crystal; case; functional; remark; bond length Si-H [Å]; bond length Si-N [Å]; bond length Si-F (to the surface) [Å]; height above the adsorbate-free surface's top heavy atom [Å]
fluorine-passivated Si(100)-2×1 surface with a single F on every dimer atom; "Si atom (in C6H16NSi; bonded to 2 H and N, and to F of the surface) of reacted SiH3(NiPr2) (split into C6H16FNSi (with F from the slab, with no bond to the surface) and H (on Si)), areal coverage of 0.85 per square nanometer"; r2SCAN+rVV10; other products may be lower; 1.47; 1.70; 1.63; 1.6